First-principles data

Calculations on MnB2ZrO6 in R-3 with DFT (PBE) yield a maximum atom-resolved spin moment of 4.518 μ_B.

Calculations on ScInSi2O7 in C2/m with AM05 (remark: doubtful: it includes the strain energy of another functional's geometry) yield a ΔE vs. C2 order of -1.626 meV per atom.

Calculations on V3AgZn8 in P4/mmm with DFT (PBE) (remark: doubtful) yield a net spin moment of 0.06 Bohr magnetons per atom.

With PBE+rVV10L, we obtain for TiMoCo4 in F-43m (remark: doubtful: it includes the strain energy of another functional's geometry) a formation enthalpy of -0.11 eV atom⁻¹.

With DFT (PBE), we obtain for La2RuAlO6 in I4/m (ε_[001] = +2.4%, uniaxial) a mean lateral strain ε_lat of -0.828 %.

With PBE+D3(BJ), we obtain for In3GaTeSe3 in P3m1 (+2% uniaxial strain along [11-20], other dimensions held) an average nearest-neighbour interatomic distance of 2.659 Å, a minimum first-shell distance around In of 2.625 Å and a distance from In to its farthest first-shell neighbor of 2.798 Å.

Calculations on a free-standing 2D crystal of ordered TiS0.5Se1.5 with DFT (PBEsol) yield an E_vac − EF of 5.47 eV.

With PBE+U, we obtain for Rb2Mn2CoO4 in C2/c an average volume per atom of 17.1 Å³ per atom.

With DFT (PBEsol), we obtain for MnFe in P4/mmm (remark: doubtful) an average volume per atom of 10.1 Å³ per atom.

With PET-OMat-S (machine-learned potential), we obtain for SiNb2N3 in P-3m1 a GH of 151.2 GPa, a Young's modulus E in the Hill approximation of 384.5 GPa, a c11 of 491.5 GPa, a c12 of 220.7 GPa, a c13 of 141.0 GPa and a c33 of 536.5 GPa.

Calculations on BaSnZr2O6 in Pmm2 with DFT (PBEsol) yield an average volume per atom of 14.5 Å³ per atom.

Calculations on WMoN2 in P-6m2 with DFT (PBEsol) yield a DOS within ~0.2 eV of EF of 0.425 states/eV per atom.